According to r2SCAN, Mg3Hf2ZrN6 (C2/m) has a spin-orbit-corrected cohesive energy E_coh of 5.93 eV atom⁻¹.
At the r2SCAN level, La2HfVN5 (Cmc21) shows a spin-orbit-corrected cohesive energy E_coh of 6.30 eV atom⁻¹.
At the r²SCAN+rVV10 level, C6H8Cl8N4Pt (Pnnm) shows a spin-orbit-corrected cohesive energy E_coh of 4.08 eV atom⁻¹.
According to r2SCAN, Li6WP4 (P6_3mc) has a spin-orbit-corrected cohesive energy E_coh of 3.46 eV atom⁻¹.
At the r2SCAN level, LiHfON (P4/mmm) shows a spin-orbit-corrected cohesive energy E_coh of 6.16 eV atom⁻¹.
According to r2SCAN, K3PtHS2O6Cl2 (Cmc2_1) has a spin-orbit-corrected cohesive energy E_coh of 3.97 eV atom⁻¹.
At the r²SCAN+rVV10 level, tantalum pentafluoride (TaF5) (Cc) shows a spin-orbit-corrected cohesive energy E_coh of 5.47 eV atom⁻¹.
At the r2SCAN level, Na2Ca3HfO6 (C2/m) shows a spin-orbit-corrected cohesive energy E_coh of 5.62 eV atom⁻¹.
At the r2SCAN level, ZnHfF6 (R-3) shows a spin-orbit-corrected cohesive energy E_coh of 5.10 eV atom⁻¹.
At the r2SCAN level, KCaIrH6 (F-43m) shows a spin-orbit-corrected cohesive energy E_coh of 3.19 eV atom⁻¹.
According to r2SCAN, sodium tetrathiotantalate (Na3TaS4) (Fdd2) has a spin-orbit-corrected cohesive energy E_coh of 4.16 eV atom⁻¹.
At the r2SCAN level, Rb3YTa2O8 (P-3m1) shows a spin-orbit-corrected cohesive energy E_coh of 6.05 eV atom⁻¹.